Computed values

| compound | theory | remark | n-SBH [eV] | p-SBH [eV] |
|---|---|---|---|---|
| NaCl-type PaAs(100) contact to trigonal CaZn2As2(10-11) | r2SCAN+rVV10 with HSE06 band edges | this method failed a lab check: a barrier's change between two metals on one substrate | 0.591 | 0.623 |
| AlB2-type ThNi2(10-11) contact to trigonal GeO2(10-10) | r2SCAN+rVV10 with HSE06 band edges | this method failed a lab check: a barrier's change between two metals on one substrate | 0.384 | 5.05 |
| face-centered cubic Pd(100) contact to tetragonal PtS(101) | r2SCAN+rVV10 with HSE06 band edges | this method failed a lab check: a barrier's change between two metals on one substrate | 0.799 | 0.767 |
| cubic TiN(100) contact to cubic VFeSb(110), lattice match 2 | r2SCAN+rVV10 with HSE06 band edges | this method failed a lab check: a barrier's change between two metals on one substrate | 0.690 | 0.755 |